First-principles data

## wurtzite aluminum nitride, boron-yttrium pair (BAl–YAl), charge state 0
DFT (r2SCAN) results
remark: such values missed their lab check, which had only other elements
initial-state Al 2p binding-energy shift from the perfect crystal (mean over 2 atoms 2.6 Å from the defect's centre): 0.10 eV
initial-state Al 2p binding-energy shift from the perfect crystal (mean over 2 atoms 3.0 Å from the defect's centre): -0.46 eV
initial-state Al 2p binding-energy shift from the perfect crystal (one atom 3.3 Å from the defect's centre): 0.38 eV
initial-state Al 2p binding-energy shift from the perfect crystal (mean over 2 atoms 3.8 Å from the defect's centre): 0.17 eV
initial-state Al 2p binding-energy shift from the perfect crystal (one atom 4.2 Å from the defect's centre): 0.13 eV